{"formula": "AlNiNb", "sg": "Amm2, #38", "case": "(100) slab", "xc": "r2SCAN", "surface energy [J/m²]": 2.21}
{"formula": "tetragonal SrSnO3", "sg": "I4/mcm", "case": "(001) surface", "xc": "r2SCAN", "surface energy [J/m²]": 1.30}
{"formula": "fluorite CaF2", "case": "(111) slab", "xc": "r2SCAN", "surface energy [J/m²]": 0.49, "measured": "surface energy 0.45 J/m² (single crystal, (111) face, low temperature, cleavage)"}
{"formula": "Fe7Mn6", "sg": "C2/m, #12", "case": "(20-1) slab", "xc": "r2SCAN", "surface energy [J/m²]": 2.22}
{"formula": "Ni2PrCaO6", "sg": "Pmn2_1, #31", "case": "(010) slab", "xc": "r2SCAN", "surface energy [J/m²]": 1.31}
{"formula": "AlReFe2", "sg": "Fm-3m, #225", "case": "(111) slab", "xc": "r2SCAN", "surface energy [J/m²]": 2.47}
{"formula": "Fe7Ni5", "sg": "P4/mmm", "case": "(113) surface", "xc": "r2SCAN", "surface energy [J/m²]": 2.33}
{"formula": "HfCuGeAs", "sg": "P4/nmm", "case": "(110) surface", "xc": "r2SCAN", "surface energy [J/m²]": 1.36}
{"formula": "Ir2EuSi2", "sg": "I4/mmm, #139", "case": "(104) slab", "xc": "r2SCAN", "surface energy [J/m²]": 1.67}
{"formula": "ZrHf5C4", "sg": "C2/m, #12", "case": "(11-2) slab", "xc": "r2SCAN", "surface energy [J/m²]": 1.87}
{"formula": "MoZnN2", "sg": "P6_3mc, #186", "case": "(20-25) slab", "xc": "r2SCAN", "surface energy [J/m²]": 2.30}
{"formula": "GeI2Cl2", "sg": "C2/c, #15", "case": "(10-1) slab", "xc": "r2SCAN+rVV10", "surface energy [J/m²]": 0.11}
{"formula": "Sn4Fe3", "sg": "C2/m, #12", "case": "(311) slab", "xc": "r2SCAN", "surface energy [J/m²]": 0.99}
{"formula": "Cs3Sb2I9", "sg": "P6_3/mmc, #194", "case": "(11-20) slab", "xc": "r2SCAN", "surface energy [J/m²]": 0.08}
{"formula": "palmierite-type Nb2Ba3O8", "case": "(01-15) slab", "xc": "r2SCAN", "surface energy [J/m²]": 0.63}
{"formula": "CuNbSi", "sg": "P4/nmm, #129", "case": "(112) slab", "xc": "r2SCAN", "surface energy [J/m²]": 2.26}